manganese diiodide (#164) by r²SCAN+U+rVV10 => ab-plane effective electron mass 0.78 m₀
NiSiZr2 (#11) by DFT-r2SCAN => spectral reflectance R(λ) at 450 nm 44 %, spectral reflectance R(λ) at 550 nm 44 %, spectral reflectance R(λ) at 633 nm 50 %, spectral reflectance R(λ) at 650 nm 51 %
potassium tetrafluorochlorate (#140) by DFT-r2SCAN => ab-plane effective electron mass 2.0 m₀, electron mass parallel to the c-axis 1.8 m₀
CuGe2O6Zn (#15) by DFT-r2SCAN => cell volume per atom 11.1 Å³/atom